DFT results

1. amorphous InGaZnO4, Ga atom (bonded to 5 O; to 4 O without the defect; 2.53 Å from the defect) (the lower in coupling of 2 such) at interstitial H (charge -1; as a hydroxyl; nearest metals Ga at 2.5 Å, Ga at 2.5 Å, Ga at 2.8 Å, Ga at 2.9 Å and In at 3.0 Å): HSE06 on r2SCAN geometries (remark: such values missed their lab check; a learned potential made the glass; metals trap two of the electrons, and in HSE06 such forms are almost never as stable as charge +1; includes a lasting rearrangement of the glass) quadrupole coupling C_Q of ⁷¹Ga 11.9 MHz